Simulation summary

crystal, symmetry, system, theory, remark, top zone-centre optical mode [cm⁻¹]
BiMgRaH, "P3m1, no. 156", -, DFT-PBEsol, without LO-TO splitting, 999
Ir2Si, Fm-3m, -, vdW-DF-cx, without LO-TO splitting, 396
Ti2GeN, R-3m, -, DFT-PBEsol, without LO-TO splitting, 620
InGa4Al2P7, R3m, -, SevenNet-0 (machine-learned potential), without LO-TO splitting, 384
C₃₀H₁₀F₆N₂O₄S₂, "P2₁/c, no. 14", at 4 GPa, HSE06+D3(BJ), doubtful: the cell isn't fully relaxed; without LO-TO splitting, 3316
BiTl₂O₅, "C2/c, no. 15", -, MACE-MPA-0 (machine-learned potential), without LO-TO splitting, 483
PtFe₂V₃, "P3m1, no. 156", -, DFT-PBEsol, without LO-TO splitting, 296
Ag₂ClI, "P3m1, no. 156", "ε_[11-20] = +1.5%, uniaxial", DFT-PBEsol, without LO-TO splitting, 186
In₁₂Fe, "Im-3, no. 204", -, SevenNet-l3i5 (machine-learned potential), without LO-TO splitting, 104
K2Na2PoSe, P4/nmm, -, DFT-PBEsol, without LO-TO splitting, 202
Ni₃Ru, "Pm-3m, no. 221", -, WC, without LO-TO splitting, 240
La₂Mg₂Sb₂As, "I4/mmm, no. 139", -, MACE-MPA-0 (machine-learned potential), without LO-TO splitting, 448
Ga₂ZnGeO₆, "P-3m1, no. 164", -, SevenNet-l3i5+D3(BJ) (machine-learned potential), without LO-TO splitting, 767
Zn₂Si₂SbPAs₂, "C2, no. 5", -, PET-OMAD-S (machine-learned potential), without LO-TO splitting, 446
Zn₃Fe₂Mn, "Cmmm, no. 65", -, PET-OMat-S (machine-learned potential), without LO-TO splitting, 256
W₃CAs, "Cmcm, no. 63", -, DFT-PBEsol, without LO-TO splitting, 829
Zr2ZnN, Cmcm, -, MACE-MPA-0 (machine-learned potential), without LO-TO splitting, 438
LiLaS2, R-3m, -, DFT-HSE06, without LO-TO splitting, 275
CuRbGeF₆, "P312, no. 149", -, PET-MAD-S 1.6 (machine-learned potential), without LO-TO splitting, 586
CdCu₂SiSe₂Te₂, "Fmm2, no. 42", -, PET-OMAD-S (machine-learned potential), without LO-TO splitting, 372
Rh2GaAs, Pmc21, -, DFT-PBEsol, without LO-TO splitting, 264
C₄₈H₂₀Cl₄, "P-1, no. 2", at 2 GPa, rVV10, without LO-TO splitting, 3225
In₃Au₄La, "P4/mmm, no. 123", -, PET-OMAD-S (machine-learned potential), without LO-TO splitting, 182
Ni₂Nb₃, "P6₃/mmc, no. 194", -, DFT-HSE06, without LO-TO splitting, 277
SnNiCu₂, "P4/mmm, no. 123", -, HISS, without LO-TO splitting, 220
NiMn₇, "Pmmm, no. 47", -, MACE-MPA-0 (machine-learned potential), without LO-TO splitting, 220
Ni3Cu3Ga2, Pmmm, -, MACE-MPA-0 (machine-learned potential), without LO-TO splitting, 237
cadmium metastannate, "R-3c, no. 167", -, DFT-PBEsol, without LO-TO splitting, 694
ZrHfB₂, "P4/mmm, no. 123", keeping the HfZrC₂ lattice, DFT-PBEsol, without LO-TO splitting, 645
AlIn₃O, "Pm-3m, no. 221", -, MACE-MPA-0 (machine-learned potential), without LO-TO splitting, 218
PtMoHfS₆, "Cm, no. 8", -, rVV10, without LO-TO splitting, 343
Ag₃AuCa, "I4mm, no. 107", -, MACE-MPA-0 (machine-learned potential), without LO-TO splitting, 152